Calculated properties

1. a-In-Zn-O (cation ratio In:Zn = 5:1), In atom (with a share of the trapped electrons; neighbours O at 2.02, 2.16 and 2.29 Å; nearest metal In at 2.89 Å; 2.79 Å from the defect) at interstitial H (charge -1; as a hydroxyl; nearest metals Zn at 2.6 Å, In at 2.6 Å, In at 2.7 Å, In at 2.8 Å and In at 2.8 Å): HSE06 ΔSCF on r2SCAN geometries (remark: not checked against measurements; a learned potential made the glass; it may ionize in a larger cell; metals trap two of the electrons, and in HSE06 such forms are almost never as stable as charge +1; includes a lasting rearrangement of the glass; without the cell's charged background, about 0.2 eV higher per unit of positive charge) In 3d XPS binding energy shift vs. the mean over In atoms in the defect-free film -0.29 eV
2. bare anatase-phase TiO<sub>2</sub> (101) substrate, S atom (bonded to H and C, and to Ti of the surface) of intact adsorbed MeSH, coverage 0.86 × 10¹⁴ cm⁻²: HSE06 ΔSCF on r2SCAN+rVV10 geometries (remark: not checked against measurements) core-level S 2p3/2 binding-energy shift (relative to S bonded to H and C in gaseous MeSH) -0.14 eV
3. amorphous InGaZnO<sub>4</sub>, metal with a share of the trapped electrons at an O vacancy holding one H (charge -1; with two electrons trapped on metals): HSE06 ΔSCF on r2SCAN geometries (remark: not checked against measurements; a learned potential made the glass; some sites may ionize in a larger cell; some sites include a lasting rearrangement of the glass; most sites are probably less stable than at charge +1) 1σ spread of the Zn 2p core-level binding-energy shift over 27 sites where that atom is Zn 0.33 eV
4. reaction Co(CH2CHCH2)(CO)3(g) + 2 SiCl4(g) + 3 H2(g) → CoSi2(s) + 3/2 C2H2(g) + 3 CO(g) + 8 HCl(g): ωB97M(2) with measured sublimation enthalpies and rev-vdW-DF2's formation energy of the solid (remark: the same calculation in ωB97M-V missed its lab check) enthalpy of reaction at 298 K 11.28 eV
5. ordered Ga<sub>0.5</sub>Al<sub>0.5</sub>Sb (P-4m2, no. 115), Ge<sub>Ga</sub> defect, ordered alloy, at the chemical-potential limit that minimizes the defect formation energy, μ_Ge = 0 eV and μ_Ga = -0.41 eV referenced to the elements: r2SCAN+rVV10 with HSE06 band edges (remark: not checked against measurements) defect formation energy of the +1 charge state for E<sub>F</sub> at the valence band edge -0.01 eV, defect formation energy of the -1 charge state for E<sub>F</sub> at the valence band edge 2.30 eV, defect formation energy E^f for a mid-gap Fermi level 0.53 eV
6. corundum (Al<sub>2</sub>O<sub>3</sub>), Ga<sub>Al</sub>–Cu<sub>i</sub>, charge +3, spin 1, about C1 symmetry, nucleus: Al with 6 O at 1.80 to 1.99 Å and 1 Cu at 2.28 Å, 2.28 Å from the atom with the most spin: hybrid DFT (HSE06) ²⁷Al quadrupolar coupling constant -0.76 MHz, asymmetry parameter of the electric-field-gradient (EFG) tensor 0.27, integrated spin magnetization in the atom's Voronoi volume -0.007 electrons, s-projected spin magnetization within the atom's PAW sphere -0.001 electrons, N<sub>p</sub>↑ − N<sub>p</sub>↓ in the atom's PAW sphere -0.002 electrons, d-projected spin magnetization within the atom's PAW sphere -0.001 electrons
7. pre-reactive complex in the gas-phase insertion reaction of IrCl(CO)<sub>3</sub> with SiF<sub>2</sub> to give Ir(SiClF<sub>2</sub>)(CO)<sub>3</sub>, singlet spin state: r2SCAN-D4//ωB97X-D3(BJ) (remark: not checked against measurements) ΔH_298 with respect to the isolated reactants -99.7 kJ mol⁻¹
8. Ta<sub>2</sub>AlC (P6<sub>3</sub>/mmc, no. 194), Cl bound to the Al vacancy: RPBE on rescaled r2SCAN geometries (remark: not checked against measurements) base-10 logarithm of the number of vacancies per host atom needed to bind half of the chlorine atoms at 100 °C -34.1, base-10 logarithm of the number of vacancies per host atom needed to bind half of the chlorine atoms at 400 °C -19.2, base-10 logarithm of the number of vacancies per host atom needed to bind half of the chlorine atoms at 800 °C -12.4
9. Pd_5/NiAl(110) (clean surface), lowest-energy isomer identified, without surface reaction: RPBE (remark: the same calculation in r2SCAN+rVV10 missed its lab check; a larger cell may hold a lower, longer shape) binding energy of one atom to the rest of the adsorbed cluster, relative to an isolated adatom (positive if bound) 0.15 eV
10. Cl-covered Au(111) at a coverage of 4.6 Cl atoms/nm², starting from the clean surface, reaction Cl(g) → Cl(surface), periodic surface cell, 0.87 nm² in area: rev-vdW-DF2//r2SCAN+rVV10 (remark: r2SCAN+rVV10 missed its lab check) ΔE<sub>r</sub> averaged over coverage from 0 to this value -2.44 eV
11. ZnSe, Li<sub>Zn</sub>–H<sub>i</sub>, charge 0, C3v symmetry, local vibrational mode: the highest of 3, mainly a stretch of Se-H: DFT (r2SCAN) (remark: the cell may be too small) harmonic vibrational wavenumber 2390 cm⁻¹, vibrational wavenumber in the harmonic approximation using a cell with 64 sites and a single k point 2365 cm⁻¹, harmonic wavenumber with deuterium substituted for the hydrogen atom of the defect 1700 cm⁻¹
12. gaseous TeHBr, name: bromohydridotellurium: binary-encounter-Bethe (BEB) theory on G0W0 levels//ωB97X-D3(BJ) (remark: not checked against measurements) electron energy at the ionization cross section maximum 54 eV
13. hydrogen-covered germanium (001) 2×1 surface, reaction GaCl3(g) + H* → GaCl2* + HCl(g) (exchange with a surface group; the two bonds swap partners) at a surface Sn atom next to Ge, slab model with a 2.56 nm² lateral cell: rev-vdW-DF2//r2SCAN+rVV10 (remark: not checked against measurements) barrier height referenced to the adsorbed state 0.90 eV, ΔE‡ measured from the infinitely separated reactants 0.09 eV, activation energy of the reverse reaction starting from the adsorbed products 0.54 eV
14. fluorine interstitial at the coincident-site interface joining B20 CoSi(001) to the N-terminated TiN(111) face, most stable interstitial site that displaces no host atom, one solute atom per 1.15 nm², matched at 6:15 surface cells, rotated by 0°, TiN strained by 1.5% and -2.4%: DFT (r2SCAN) (remark: not checked against measurements; an idealized interface, with no sites tried inside the TiN; r2SCAN probably overstates its magnetism; may not be fully relaxed; the host has moments that may be an artifact; the interface was relaxed in a higher electronic state) solute segregation energy from a bulk interstitial position in CoSi (negative for binding) -4.14 eV
15. CH<sub>2</sub>CHCH<sub>2</sub>–H bond-breaking step CH<sub>3</sub>CHCH<sub>2</sub>* → CH<sub>2</sub>CHCH<sub>2</sub>* + H* on Ni-terminated δ-Ni<sub>2</sub>Si(100) (b < a < c) with 13.4 Si nm⁻² preadsorbed, slab area 1.05 × 10⁻¹⁴ cm² per cell: harmonic transition-state theory on r2SCAN+rVV10//rev-vdW-DF2 (remark: the same calculation in rev-vdW-DF2 missed its lab check on clean surfaces' barriers; the barrier may be too high, as the path starts above the reactants' lowest state; the surface itself rearranges) base-10 logarithm of the reactive sticking coefficient at 300 °C 0.0
16. amorphous Ga-Zn oxide (Ga:Zn = 1:1), O atom (neighbours Ga at 1.97 Å (which has 4 O), Zn at 1.97 Å (4 O), Ga at 1.98 Å (4 O), Zn at 2.13 Å (4 O); 2.61 Å from the defect) at an O vacancy holding two H (charge 0; as two H on metals; the missing O was bonded to 2 Ga and 1 Zn; nearest metals Ga at 1.8 Å, Zn at 2.0 Å, Zn at 3.0 Å, Zn at 3.1 Å and Ga at 3.2 Å): LAK ΔSCF on r2SCAN geometries (remark: not checked against measurements; a learned potential made the glass; includes a lasting rearrangement of the glass) O 1s XPS binding energy shift vs. the mean over O atoms in the defect-free film 0.43 eV
17. gas-phase reaction La(NCO)<sub>3</sub>⁻ → La(NCO)<sub>2</sub>⁻ + NCO: ωB97M-V//ωB97X-D3(BJ) (remark: not checked against measurements) E<sub>diss</sub> at 0 K 5.41 eV
18. Zn<sub>0.67</sub>Mg<sub>0.33</sub>O in the flat-layer P6_3/mmc-type hexagonal structure (planarity imposed), cation sites 4.17% occupied by Sc and 2.08% vacant for charge neutrality, fully relaxed, single Zn<sub>29</sub>Mg<sub>16</sub>Sc<sub>2</sub>O<sub>48</sub> SQS: r2SCAN+rVV10 mean Bader charge on Zn atoms 1.30 e, mean Bader charge on Mg atoms 1.74 e, mean Bader charge on Sc atoms 2.05 e, mean Bader charge on O atoms -1.45 e
19. F-terminated m-ZrO<sub>2</sub>(-111) (18.0 F nm⁻²), ligand transfer F* + Si(CH3)3(NMe2) → NMe2* + SiF(CH3)3, which hands NMe2 to a top Zr atom (originally bonded to 5 F and 3 O), periodic surface cell, 1.33 nm² in area: r2SCAN+rVV10 (remark: the starting site has a lower form; the surface is metastable, as it has a lower form) zero-point correction to the activation barrier from the adsorbed state -0.02 eV, ZPE correction to E<sub>TS</sub> (referenced to separated reactants) -0.02 eV, ZPE correction to the adsorption energy before reaction 0 eV, zero-point contribution to the reaction energy with reactants and products both at infinite separation 0.00 eV
20. Ru(0001) + 1/4 ML O (hcp hollows, 2×2), band of the C-H stretch of CH2 bonded to C and Ru (the lower in wavenumber of 2 such; one mode per cell) at the reacting site after the step Pt(MeCp)Me3 → C9H15Pt* + H* (Pt(MeCp)Me3 dissociates at a C-H bond of the ring's methyl), computational cell 1.0 nm² in area: rev-vdW-DF2 (remark: not checked against measurements; the product may have lower forms) infrared band strength per cell for out-of-plane polarisation 0.1 km/mol
21. gaseous ZrCpCl3, name: trichloro(cyclopentadienyl)zirconium: G0W0@ωB97X-D3(BJ)//ωB97X-D3(BJ) (remark: not checked against measurements) ionisation energy of occupied level 13, counted from the highest, degenerate levels grouped 28.0 eV, ionisation energy of occupied level 14, counted from the highest, degenerate levels grouped 38.0 eV
22. rock salt AlN with As on 8.33% of the anion sites, stress-free, Al48N44As4 cell: r2SCAN+rVV10 (remark: the same calculation in HSE06 missed its lab check) calculated energy band gap (counting any defect levels) 1.9 eV
23. magnesium- and tungsten-codoped wurtzite AlN, with 25% and 8.33% of cation sites occupied, respectively, no applied stress, one quasirandom Al<sub>32</sub>Mg<sub>12</sub>W<sub>4</sub>N<sub>48</sub> supercell, single-domain homogeneous reversal by way of the h-BN-type structure: DFT (LDA) (remark: not checked against measurements; an electronic state is unsure; a structure has almost no gap, so the k-mesh may be too coarse) barrier height for polarization switching 77.1 meV per formula unit, relative energy of the reversed state (initial state = 0, dopants not redistributed) 22.4 meV per formula unit
24. C<sub>2</sub>H<sub>4</sub>/Cu<sub>2</sub>O(111), clean surface, adsorbed as the whole molecule, 0.81 per square nanometre: RPBE-D3//r2SCAN+rVV10 adsorption energy (negative if bound) -1.39 eV
25. the gas-phase protolysis WOF2I2 + HI → WOFI3 + HF: transition-state theory with Eckart tunneling on r2SCAN-D4//ωB97X-D3(BJ) (remark: the same calculation in ωB97M-V missed its lab check on rates) log10 of the bimolecular rate constant in cm³/(molecule·s) at 100 °C (high-pressure limit) -22.5, log10 of the bimolecular rate constant in cm³/(molecule·s) at 200 °C (high-pressure limit) -20.7, log10 of the bimolecular rate constant in cm³/(molecule·s) at 300 °C (high-pressure limit) -19.4, log10 of the bimolecular rate constant in cm³/(molecule·s) at 400 °C (high-pressure limit) -18.5
26. a-ZnSnO<sub>3</sub>, reaction Zn-O + H2O → Zn-OH + H-O of one molecule with one Zn-O bond, d(Zn–O) = 1.99 Å, chosen as typical, attacked ZnO_4 site, leaving O coordinated by 4 Zn (90°, 109°, 113° to the bond), clean host, no molecule yet: r2SCAN+rVV10 (remark: a learned potential made the glass) atoms-in-molecules (AIM) charge on the Zn undergoing attack 1.31 e, atoms-in-molecules (AIM) net charge of the leaving oxygen -1.25 e
27. aqueous [Ca(NO<sub>3</sub>)(OH)(H<sub>2</sub>O)<sub>5</sub>] complex, distorted pentagonal bipyramidal, singlet, ligand bound by 1 O; ligand, in any protonation state: nitrate: B3LYP-D4/C-PCM with no outer waters highest harmonic frequency 3853 cm⁻¹
28. germanium vacancy close to the interface between SiO<sub>2</sub> and Si<sub>0.75</sub>Ge<sub>0.25</sub>(110) strained to the Si lattice constant, 8.7 angstroms inside the Si<sub>0.75</sub>Ge<sub>0.25</sub> from interface 1, at a site with 2 Ge and 2 Si bonds: TASK (remark: one site in one model; shallow levels aren't counted) equilibrium charge state with E<sub>F</sub> = E<sub>VBM</sub> of Si<sub>0.75</sub>Ge<sub>0.25</sub> 0.00 e, stable charge q at the Si<sub>0.75</sub>Ge<sub>0.25</sub> conduction-band edge Fermi level position -2 e
29. interstitial O near the interface of amorphous Al2O3 on amorphous In3GaZn2O8, 2.8 Å into the amorphous In3GaZn2O8 from interface 1, bonded to 1 In + 1 O + 1 Zn at charge +2, bonded to 1 Al + 2 In + 1 Zn at charge -2: HISS (remark: one site in one model; not converged with the cell's size; the same calculation in HSE06 missed its lab check) effective correlation energy U (negative for negative-U behavior), charge state +1 1.50 eV
30. 4H-SiC (P63mc), Na on C's site, 4H polytype, hexagonal (h) C site, charge +2, 1 unpaired electron, Na relaxed off the site, like an interstitial beside a vacancy: DFT (r2SCAN) on-site force constant of Na along the softest direction 3.6 eV/Å², intermediate principal on-site spring constant k<sub>mid</sub> of sodium 10.3 eV/Å², largest eigenvalue of the on-site force-constant matrix of Na 15.7 eV/Å²
31. β-Si3N4(0001) with 6.0 NH2 and 6.0 NH per nm², band of the Si-N stretch of NH2 bonded to Hf and Si (4 modes per cell) at the reacting site after the step N-HfCl3* + N2H4 → N-HfCl2(NHNH2)* + HCl (earlier: HfCl4 binds at N-H and loses Cl as HCl), 1.5 nm² cell: r2SCAN+rVV10 (remark: such values missed their lab check in r2SCAN+rVV10; the product may have lower forms) position of the band's lowest-lying mode in the harmonic approximation 770 cm⁻¹, harmonic wavenumber of the highest mode in the band 839 cm⁻¹, harmonic vibrational wavenumber for light polarised along the surface normal 834 cm⁻¹, harmonic IR band position for light polarized parallel to the surface 797 cm⁻¹
32. pristine monoclinic HfO<sub>2</sub>(-111), surface Hf atom (bonded to 6 O, and to N of the adsorbate; 1.4 Å below the adsorbate-free surface's top heavy atom; one of 2 alike) beside intact adsorbed benzotriazole, coverage 0.76 × 10¹⁴ cm⁻²: PBEsol ΔSCF on r2SCAN+rVV10 geometries (remark: its lab check passed, but had no case like this; its calibration, in a metal, may not carry over; at best metastable, as a reacted form is lower; less sure for a transition metal in a compound) Hf 4f7/2 core ionization energy (relative to the vacuum level of the surface with no adsorbate, calibrated using one experimental peak) 21.35 eV